First-principles data

Crystal	Symmetry	measured	Theory	Remark	Formation enthalpy [eV/atom]
Ti2CS2	I4/mmm	-	PBE+D3(BJ)	-	-0.78
TaNb3As2N2	Cm	-	PBE	-	-0.60
ScCu2InO4 (scandium copper indium oxide)	#149	-	SCAN	doubtful: it includes the strain energy of another functional's geometry	-1.98
intermetallic AuAgCu2In2	#187	-	PBE	-	0.07
Sr2HfTiO6 (strontium hafnium titanium oxide)	#38	-	revPBE	doubtful: it includes the strain energy of another functional's geometry	-3.28
TiPtSiP	#129	-	MACE-MPA-0 (machine-learned potential)	-	-0.54
BiSbTe3	#12	-	r²SCAN	doubtful: it includes the strain energy of another functional's geometry	-0.18
intermetallic MnPtCoNi5	#47	-	PBE	doubtful: it includes the strain energy of another functional's geometry	-0.04
MoTiS2Se2	#156	-	MACE-MPA-0 (machine-learned potential)	doubtful: it includes the strain energy of another functional's geometry	-0.87
GaBAsSb	#160	-	PET-OMat-S (machine-learned potential)	-	0.22
GeSiC2	#160	-	SevenNet-l3i5 (machine-learned potential)	-	0.07
Ba8As4OH2	I4/mmm	-	PBEsol	-	-1.20
Cd3SnS2Se2	#156	-	RPBE	-	-0.57
intermetallic Ru7Co	#123	-	PBE	doubtful: it includes the strain energy of another functional's geometry	0.15
B2 cobalt monoaluminide	#221	formation enthalpy = -108.4 kJ/mol, or -0.5616 eV/atom (B2)	PET-OMat-S (machine-learned potential)	-	-0.61
Zr3CN	#148	-	PET-OMat-S (machine-learned potential)	-	-1.09